* EuBe<sub>3</sub>O<sub>4</sub> in P-62c: r2SCAN meta-GGA V/N 10 Å3/atom
* needle-like SrHfSe<sub>3</sub>(121) slab in Pnma: r²SCAN+rVV10 E<sub>surf</sub> 0.7 J m-2
* Hf<sub>2</sub>ZrIn<sub>2</sub>N<sub>2</sub> in P6<sub>3</sub>/mmc, NM calculation: r2SCAN meta-GGA ρ<sub>calc</sub> 10.12 g cm⁻³, cohesive energy 5.80 eV/atom, electronic DOS g(E<sub>F</sub>) 0.633 per eV per atom
* NiMn<sub>3</sub>O<sub>8</sub>·4H<sub>2</sub>O in P-1: r²SCAN+rVV10 shear modulus 26 GPa, modulus of elasticity in tension 65 GPa
* KLa3Ga4 in Pmmn: r²SCAN+rVV10 shear modulus 16 GPa, modulus of elasticity in tension 40 GPa
* BaP<sub>2</sub>N<sub>4</sub> in P6<sub>3</sub>22: r²SCAN+rVV10 V/N 13 Å3/atom
* GaZr4P2Te4 in P2/m: r2SCAN meta-GGA area-weighted mean surface energy from the Wulff construction 0.28 J m-2, Wulff area fraction of the main facet family 65 %, ECS flatness 3.77, elongation ratio of the Wulff shape 1.05, ECS sphericity 0.66, formation energy E<sub>f</sub> of 5 nm NPs -1.066 eV/atom
* Ti2InSnC in R3m: r2SCAN meta-GGA total magnetic moment per atom 0.0 μB/atom